ωB97M-V/SMD//B3LYP-D4 run on the aqueous cleavage of the Si-Ge bond of Si(OH)3-Ge(SiH3)3 (a cluster model of SiGe) by HF, 3 further explicit waters, etchant at 1 mol/L, associative path (remark: this method missed its lab check; the change with temperature is unreliable; ωB97M-V's barriers for Ge and SiGe are far above those from measured etch rates) finished: ΔG‡ at 80 °C (maximum rise in G from the reactants or any prior minimum) = 65.0 kJ mol⁻¹, log10(k_Eyring/s⁻¹) per bond at 80 °C with 1 mol/L etchant = 3.3
LAK on r²SCAN geometries run on amorphous In-Ga-Zn-O (In:Ga:Zn = 1:4:1), Ga atom (neighbours O at 1.82, 1.83, 1.85 and 1.88 Å; nearest metal Zn at 2.76 Å; 3.68 Å from the defect) at interstitial H (charge +1; as a hydroxyl; nearest metals Ga at 2.4 Å, Ga at 2.4 Å, Zn at 2.4 Å, Ga at 2.8 Å and Zn at 3.1 Å) (remark: such values missed their lab check; a learned potential made the glass) finished: gallium-71 quadrupolar coupling C_Q = 13.2 MHz, electric field gradient asymmetry parameter = 0.81
r²SCAN+rVV10 run on F/Rh(100) with 0.9 F atoms nm⁻² adsorbed on the originally clean surface, removal of one surface atom as Rh(g), 1.15 nm² surface cell (remark: not checked against measurements; an upper bound; its electronic state is in doubt) finished: removal energy at the easiest site found, with any ligands taken from the surface = 6.32 eV
RPBE//rev-vdW-DF2 run on the reaction HCOOH* → CHOH* + O* on Ru(10-15) precovered with 8.9 O per nm², 1.35 nm² cell (remark: the barrier may be too high, as the path starts above the reactants' lowest state; the layer rearranges into a higher form than its reference, and a lower one may exist; the search may have missed a lower arrangement of the layer) finished: forward barrier Ea,fwd, referenced to the adsorbed reactant = 1.63 eV, transition-state energy relative to the gas-phase reactant = 1.38 eV, transition-state energy relative to that on the clean surface, both referenced to the gas phase = 1.04 eV
HSE06//r²SCAN+rVV10 run on diamond(100)-(2×1), with one H on each dimer atom, after replacing 11.9 H per nm² by Cl, removal of one surface atom as CCl(g), 1.01 nm² surface cell (remark: not checked against measurements; an upper bound) finished: removal energy at the easiest site found, with any ligands taken from the surface = 7.15 eV
optB86b-vdW on r²SCAN geometries run on niobium trialuminide (NbAl3) in No. 139, Sb solute, element-rich limits at μi = μi(pure element) or where a vacancy formation energy reaches zero, other compounds neglected (remark: the same calculation in r2SCAN missed its lab check) finished: equilibrium activation energy for diffusion by the Al vacancy mechanism, relative to its most stable site (Nb-rich limit) = 1.89 eV, equilibrium Ea for Al-vacancy-assisted diffusion from the ground-state site, Al-rich = 2.45 eV
r²SCAN molecular dynamics run on initially bare Cu(110), then modified (added N: 1.4 per nm²), recoil ejection of N from the surface, kick along the outward normal to the N atom, which has 5 N-Cu bonds to the surface and is outermost, 0.72 nm² cell at 0 K (remark: this method missed its lab check on differences between elements' cohesive energies; from the kinematics of one elastic head-on hit from behind, so not a sputtering threshold) finished: minimum incident He ion energy to reach the recoil threshold = 6.75 eV, minimum incident Ne ion energy to reach the recoil threshold = 4.82 eV, minimum incident Ar ion energy to reach the recoil threshold = 6.07 eV, minimum incident Kr ion energy to reach the recoil threshold = 9.50 eV, minimum incident Xe ion energy to reach the recoil threshold = 13.4 eV, threshold electron energy for knock-on ejection = 29.0 keV
r²SCAN+rVV10//rev-vdW-DF2 run on AlH(CH3) adsorbed on Al-terminated RuAl(100) precovered with 6.5 CH3 per nm², 1.07 nm² cell (remark: the same calculation in rev-vdW-DF2 missed its lab check on clean surfaces) finished: ΔEf vs. Al(s) and CH4(g) = 0.44 eV, coverage-induced change in adsorption energy from the clean surface (positive if weaker) = 0.22 eV
HSE06 ΔSCF on r²SCAN+rVV10 geometries run on OH-terminated m-ZrO2(-111) (4.5 bridging OH nm⁻²), Co atom (in C12H10Co2O6; bonded to 6 C and Co) of reacted dicobalt hexacarbonyl tert-butylacetylene (rearranged), coverage = 0.75/nm2 (remark: its lab check passed, but had no case like this; its calibration, in a metal, may not carry over; other products may be lower; less sure for a transition metal in a compound) finished: Co 2p3/2 binding energy (referenced to the vacuum level of the adsorbate-free surface, calibrated to one measured line) = 785.83 eV
DD-PBE0 on HSE06 geometries run on HZO (HfZrO4) in No. 7, Ti-C pair (Ti_{Hf}–C_{O}), polar orthorhombic phase, Hf and Zr in alternate (001) planes, charge +1, spin 1/2, on the O site with 2 Hf and 1 Zr at a mean 2.11 Å, about C1 symmetry, nucleus: Ti with 6 O at 1.96 to 2.33 Å and 1 C at 2.02 Å, part of the defect, 2.02 Å from the atom with the most spin (remark: not checked against measurements; this charge is never the stable one) finished: ⁴⁷Ti quadrupolar coupling constant = -54.5 MHz
hybrid DFT (HSE06) run on Si dangling bond (backed by two O and one Si) with added NH2 near the interface of SiO2 on Si0.75Ge0.25(110) strained to Si, 1.4 Å deep in a-SiO2, measured from interface 1 (remark: one site in one model; shallow levels aren't counted; a lower structure may be missing) finished: stable charge state q for EF anywhere in the Si0.75Ge0.25 band gap = 0.00 e
DFT (r2SCAN) run on a-HfO2, initially bare, with O swapped for 2 Cl at 5.0 nm⁻², recoil ejection of HfCl3 from the surface, collective outward surface-normal kick of HfCl3, 1 Hf-O and 2 Hf-Cl substrate bonds, Hf 1.94 Å below the highest atom, 1.19 nm² cell, 0 K (remark: a learned potential made the glass) finished: mean Bader charge on the bonded O neighbors before the kick = -1.34 e
r²SCAN+rVV10 run on AlN(10-10) surface with one terminal Al-F bond per top-layer Al and one terminal N-H bond per top-layer N, etch step *AlF + *N + HF(g) + H2O(g) → *AlF-F + *N-H + H2O(g), where F is shared with Al (HF splitting its H-F bond over AlF and N, with H2O as the proton's relay), 0.93 nm² surface cell finished: zero-point vibrational energy (ZPVE) correction to the barrier height from the adsorbed state = -0.06 eV, zero-point energy difference, transition state minus isolated reactants = 0.12 eV, zero-point vibrational energy (ZPVE) correction to the coadsorption energy of the two unreacted molecules = 0.18 eV, ZPE correction to the reaction energy (separated reactants → separated products) = 0.08 eV
RPBE at r²SCAN's lattice run on diamond cubic Si in Fd-3m, Sn on Si's site next to interstitial C, charge -1, Cs symmetry (remark: the defect has a further local mode, which wasn't calculated) finished: average distance between the defect C and its 3 neighbouring Si atoms in a supercell of 64 lattice sites sampled at a single k-point = 1.786 Å
r²SCAN-D4/SMD//B3LYP-D4 run on the aqueous cleavage of the Si-C bond of SiF3-CH2Cl (a cluster model of a low-k film, as made or after a plasma) by F⁻, 3 further explicit waters, etchant at 1 mol/L, associative path (remark: this method missed its lab check; the change with temperature is unreliable) finished: log10(k_Eyring/s⁻¹) per bond at 80 °C with 1 mol/L etchant = -2.2
transition-state theory on HSE06-D3(BJ)//r²SCAN+rVV10 run on hydroxylated Al2O3(0001) of the α phase, with 15.3 bridging OH groups per nm², reaction O-H* + WCl6 → O-WCl5* + HCl (first ligand exchange), 1.37 nm² supercell (remark: r2SCAN+rVV10 missed its lab check on barriers; a higher saddle may lie on the way; the saddle covers only a later part of the step) finished: lg k (k in s⁻¹) from the initial state at 100 °C = 10.9, lg k (k in s⁻¹) from the initial state at 200 °C = 11.3, lg k (k in s⁻¹) from the initial state at 300 °C = 11.6, lg k (k in s⁻¹) from the initial state at 400 °C = 11.8
DFT (PBEsol) run on α-cristobalite SiO2(101) with 4.9 single silanols per nm², band of the O-H stretch of OH bonded to Hf (the 2nd highest in wavenumber of 3 such; one mode per cell) at the reacting site before the step Hf-O-H* + Zr(NMe2)4 → Hf-O-Zr(NMe2)3* + HNMe2 (earlier: HfCl4 binds at O-H and loses Cl as HCl, then H2O replaces the grafted group's Cl with OH, releasing HCl (three times)), 1.6 nm² cell (remark: not checked against measurements; rough, from few k-points) finished: infrared band strength per cell, summed over the two in-plane axes = 140 km/mol
transition-state theory on HSE06-D3(BJ)//r²SCAN+rVV10 run on clean GaAs(110), reaction Bi(CH3)3(g) → Bi(CH3)2* + CH3* (dissociative adsorption; Bi(CH3)2 goes to the As atom and CH3 to the Ga atom) at two bonded surface atoms (bare Ga and bare As), 1.35 nm² cell (remark: r2SCAN+rVV10 missed its lab check on barriers) finished: log10 of the rate in s⁻¹ per unoccupied site for gas-phase reactant at 1 Torr crossing the barrier at 400 °C = -0.9, log10 of the rate in s⁻¹ per unoccupied site for gas-phase reactant at 1 Torr crossing the barrier at 550 °C = -0.7, log10 of the rate in s⁻¹ per unoccupied site for gas-phase reactant at 1 Torr crossing the barrier at 700 °C = -0.4, log k (base 10, s⁻¹) referenced to the adsorbed state, T = 400 °C = 3.0, log k (base 10, s⁻¹) referenced to the adsorbed state, T = 550 °C = 4.7, log k (base 10, s⁻¹) referenced to the adsorbed state, T = 700 °C = 5.9
DFT (PBEsol) run on titanium disilicide (TiSi2) in No. 70, molybdenum atoms randomly occupying titanium lattice sites, c = 11.9/100 per lattice site, or 36% relative to Ti sites only finished: Fermi-level DOS per atom = 0.36 states/(eV atom)
DFT (r2SCAN) run on zinc oxide (ZnO), Si-N pair (Si_{Zn}–N_{O}), charge +1, Cs symmetry, local vibrational mode: the 9th highest of 10, mostly of atoms other than the defect's Si and N, in a phonon gap (remark: its lab check passed, but had no case like this) finished: harmonic wavenumber ν̃ = 318 cm^-1
r²SCAN+rVV10 run on a 3-atom Co cluster on β-Si3N4(10-10) with 4.5 NH2 and 4.5 NH per nm², lowest flat-lying form (remark: may include a change of the surface itself; an atom lies within the surface; the flat form isn't level) finished: smallest Co-Co separation within the cluster = 2.26 Å, shortest interatomic distance to N in the surface = 2.01 Å, net Bader charge of the cluster = 0.33 e, net spin magnetization of the cluster by Hirshfeld partitioning = 5.1 μB, E_adh (vs. isolated cluster at its as-adsorbed geometry, positive if bound) = 2.93 eV
DFT (r2SCAN) run on amorphous Ga2O3, O atom (bonded to 3 Ga; 3.65 Å from the defect) at an O vacancy holding two H (charge 0; as two H on metals; the missing O was bonded to 3 Ga; nearest metals Ga at 1.6 Å, Ga at 2.0 Å, Ga at 2.1 Å, Ga at 3.0 Å and Ga at 3.6 Å) (remark: such values missed their lab check; a learned potential made the glass) finished: ¹⁷O QCC (C_Q) = 5.27 MHz, electric field gradient asymmetry parameter = 0.30
DFT (r2SCAN) run on TaB2 in P6/mmm, Fe migration by the vacancy mechanism, on Ta's site, paired with a vacancy of Ta (remark: not checked against measurements; the ideal crystal is unstable in this method; an upper bound; activation energies built on it missed their lab check) finished: migration barrier within the (001) plane = 4.92 eV, upper limit on the migration energy for diffusion in all three dimensions = 6.95 eV, peak energy of the highest impurity–vacancy exchange step, measured from the most strongly bound impurity–vacancy pair = 1.23 eV
DD-RSH-CAM run on Ga7AlAs8 in F-43m, interstitial C, an ordered alloy (remark: a lower state may be missing; this method missed its lab check on levels) finished: FWHM at 300 K of the luminescence from hole capture by a centre of charge -1 = 0.35 eV
r²SCAN-D4//ωB97X-D3(BJ) run on pre-reaction complex of the gas-phase insertion SiHCl3 + GeH2 → GeH2ClSiHCl2, singlet state (remark: not checked against measurements) finished: H − H(separated reactants) at 298 K = -33.9 kJ mol⁻¹
PBE0-D3(BJ)/SMD//B3LYP-D4 run on cleavage of the In–As bond by H2SO4 in water for the In(OH)2(H2O)-AsH2 cluster model of InAs, with 3 extra waters treated explicitly, 1 mol L⁻¹ preassembled etchant, metal first coordinates the incoming group (remark: this method missed its lab check; the change with temperature is unreliable; the metal has fewer neighbors than in many solids, so may react far more easily than its film; the metal may hold too few waters; ωB97M-V's barriers on metals are below measured ones) finished: log10 of the pseudo-first-order Eyring rate constant per bond in s⁻¹ at 80 °C and 1 mol/L preassociated etchant = -0.1, log10 of the pseudo-first-order Eyring rate constant per bond in s⁻¹ at 160 °C and 1 mol/L preassociated etchant = 2.5
DFT (r2SCAN) run on diniobium nitride (Nb2N) in No. 162, interstitial C (C_{i}) diffusion, at the energy minimum C displaces one N atom and sits on its lattice site (remark: not checked against measurements; the lowest interstitial has a host atom off its site, which may take a high barrier to reach; in the undisturbed crystal it would dissolve less, bind to vacancies more strongly and perhaps move faster; reaching this path from the most stable site may cost more) finished: Em (3D diffusion, without ZPE) = 3.46 eV, migration energy for three-dimensional diffusion including zero-point energy = 3.41 eV
PBEsol ΔSCF on r²SCAN geometries run on CuAu-I ordered InGaAs2 in P-4m2, Si on In's site next to Zn on Ga's site, In and Ga in alternate (001) planes (the real alloy is mostly random), charge 0, atom: As with 1 Si at 2.39 Å, 1 Ga at 2.52 Å, 1 Zn at 2.54 Å and 1 In at 2.65 Å, 2.4 Å from the defect (remark: such values missed their lab check; one k-point can split like atoms by about 0.3 eV) finished: ΔEB(As 3d) relative to the perfect crystal = 0.16 eV
DFT (r2SCAN) run on cubic yttrium oxide in No. 206, interstitial Be (Be_{i}) diffusion, path: the lowest for long-range travel, charge +2 (remark: a rival form or path lies close; not checked against measurements) finished: Em(ΔV/V0 = -1.5%, hydrostatic strain) = 1.933 eV, Em(ΔV/V0 = +1.5%, hydrostatic strain) = 2.097 eV, migration energy at -2% biaxial strain in the (001) plane for the most favorable orientation = 1.787 eV, migration energy at +2% biaxial strain in the (001) plane for the most favorable orientation = 1.937 eV, migration energy at -1% strain under uniaxial stress along [110], most favorable orientation = 1.941 eV, migration energy at +1% strain under uniaxial stress along [110], most favorable orientation = 2.030 eV
r²SCAN+rVV10//rev-vdW-DF2 run on Ni(dmap)2 adsorbed on Ni/Si-terminated NiSi(111), dmap: 1-dimethylamino-2-propoxide (remark: the same calculation in rev-vdW-DF2 missed its lab check; some starts fell apart, so it may be short-lived) finished: adsorption energy ΔE_ads (exothermic negative) = -5.07 eV, ΔEf (vs. Ni(s), CH4(g), H2O(g), NH3(g), H2(g)) = 5.75 eV
r²SCAN on r²SCAN+rVV10 geometries run on GeSe2 with an amorphous structure, one Ne atom, diffusion bottleneck in a single cell, its center 2.62 Å from the closest atom of the guest-free glass, closest contact d(Ne–Se) = 2.84 Å (remark: not checked against measurements; a learned potential made the glass) finished: bottleneck energy of the easiest permeation path through the glass, relative to the permeant in vacuum = 0.40 eV, migration barrier from the lowest-energy site to the highest saddle point on the most favorable path through the glass = 0.45 eV
optB88-vdW//rev-vdW-DF2 run on Ni(TMEDA)Cl2* + Al(CH3)2Cl* → Ni(TMEDA)Cl* + Al(CH3)2Cl2* on Al-terminated Ni2Al3(10-11), tmeda: tetramethylethylenediamine (remark: this method puts whole depositions too far uphill) finished: reaction energy for separately adsorbed reactants and products = -0.33 eV